{"compound": "Cd3 Mg1 S3 Se1", "space_group": "P3m1", "system": "at 1 GPa", "method": "SG4", "remark": "doubtful", "static dielectric constant κ": 9}
{"compound": "Cd2 Mg1 S2 Se1", "space_group": "Imm2", "method": "PBEsol", "static dielectric constant κ": 9}
{"compound": "Al3 As4 In1", "space_group": "Pmm2", "system": "on the lattice of InAl3P4", "method": "r²SCAN+D3(BJ)-ATM", "static dielectric constant κ": 10}
{"compound": "Se2 Te1 Y2", "space_group": "Immm", "method": "PBEsol", "static dielectric constant κ": 17}
{"compound": "Ag3 F3 O3 W1", "space_group": "R3", "method": "PBEsol", "static dielectric constant κ": 13}
{"compound": "ilmenite-type sodium niobate", "system": "+1% biaxial strain in the (0001) plane", "method": "PBEsol", "static dielectric constant κ": 15, "measured": "unstrained NaNbO3 (Pbcm): static permittivity = 600 (single crystal)"}
{"compound": "Al2 Cd1 Se6 Zn2", "space_group": "P1", "method": "r2SCAN", "static dielectric constant κ": 9}
{"compound": "Hf2Rh2AsP", "space_group": "P-4m2", "method": "PBEsol", "remark": "doubtful", "static dielectric constant κ": 22}
{"compound": "ZnAg2TiS4", "space_group": "I-4", "method": "PBEsol", "static dielectric constant κ": 13}
{"compound": "Ge1 Hf1 O7 Si1 Sn1", "space_group": "P1", "method": "r2SCAN", "static dielectric constant κ": 21}
{"compound": "H6 I1 Na1", "space_group": "R-3m", "method": "r2SCAN", "static dielectric constant κ": 13}
{"compound": "Br2 Cl4 Cs1 In1 Zn1", "space_group": "C2", "method": "PBEsol", "static dielectric constant κ": 8}
{"compound": "BeZn2STe2", "space_group": "Imm2", "method": "PBEsol", "remark": "doubtful", "static dielectric constant κ": 11}
{"compound": "NaMgBN2", "space_group": "I-4m2", "system": "-0.75% uniaxial strain along [001]", "method": "PBEsol", "static dielectric constant κ": 6}
{"compound": "Cu1 Ga1 Mg2 Se4", "space_group": "I-42m", "method": "PBEsol", "remark": "doubtful", "static dielectric constant κ": 10}
{"compound": "orthorhombic bismuth metasilicate", "space_group": "Cmc2_1", "system": "-3% uniaxial strain along [100]", "method": "r2SCAN", "static dielectric constant κ": 36, "measured": "unstrained Bi2SiO5 (orthorhombic, Cmc21): static permittivity = 30"}